DFT results

Calculations on Ag₂LiSbCl₆ [R3] with r2SCAN-L (remark: doubtful) yield a hole conductivity effective mass (directional harmonic mean) of 2.386 mₑ.

Calculations on CdKRbO₂ [I4mm] (+1.5% biaxial strain in the (001) plane) with hybrid DFT (HSE06) yield a photon energy at which the absorption coefficient reaches 10 μm⁻¹ of 4.216 eV, a 589 nm reflectivity of 7.706 %, a refractive index n (λ = 589 nm) of 1.769, an Im(ñ) at 589 nm of 0.000, a refractive index n (λ = 193 nm) of 1.715 and an Im(ñ) at 193 nm of 1.196.

With DFT (r2SCAN), we obtain for GaAlZn₈ [C2/m] (-1.5% biaxial strain in the (001) plane) a theoretical energy gap of 0.00 eV.

Calculations on RbRuF6 [R-3m] with hybrid DFT (HSE06) yield a formation energy of -2.27 eV per atom.

With DFT (r2SCAN), we obtain for Cu₂AuBa [R3̄m] a C13 of 24.54 GPa, a C33 of 79.94 GPa, a C44 of 9.39 GPa, a Poisson's ratio (Hill) of 0.374, an isotropic aggregate VP of 3.134 km/s and an aggregate shear-wave velocity VS of 1.406 km/s.

Calculations on SrGa2P2 [P63/mmc] with DFT (r2SCAN) yield a formation energy of -0.78 eV per atom.

Calculations on Ga₂TaZr₃ [P3̄m1] (on the lattice of Zr3TaSn2) with DFT (r2SCAN) yield an electronic density of states near the Fermi level (within about 0.2 eV) of 0.881 states/eV per atom.

Calculations on calcium sulfate [I4₁/a] with DFT (r2SCAN) yield a theoretical Eg (direct) of 6.918 eV.

With SevenNet-0 (machine-learned potential), we obtain for Pt2In3 [P-3m1] (-3% uniaxial strain along [11-20]) a volume of 20.8 Å³/atom.

With DFT (r2SCAN), we obtain for Cd₃Mg₂Te₅ [I4̄m2] a C33 of 49.26 GPa, a C44 of 19.36 GPa, a Poisson's ratio (Hill) of 0.342, an isotropic aggregate VP of 3.423 km/s, an aggregate shear-wave velocity VS of 1.679 km/s and an elastic-constant Debye temperature TD of 172.2 K.

Calculations on C₂H₉N₄O₄Sb [Cc] with rVV10 yield a formation energy of -0.65 eV per atom.

Calculations on indium vanadate [Cmcm] (+3% biaxial strain in the (001) plane) with DFT (PBEsol) yield a hole conductivity effective mass (directional harmonic mean) of 1.973 mₑ, an energy difference ΔE with respect to the unstrained lattice of 13.09 meV atom⁻¹ and an average in-plane stress (σxx + σyy)/2 (tensile > 0) of 5.112 GPa.